First-principles data

| Compound | Symmetry | Method | Energy above hull [meV/atom] | Density [g/cm³] |
|---|---|---|---|---|
| Na3FePd2O6 | P-1, No. 2 | r2SCAN+U | 79 | 5.39 |
| CsTlPu2Cl8 | P2/m, No. 10 | r2SCAN+U | 74 | 4.25 |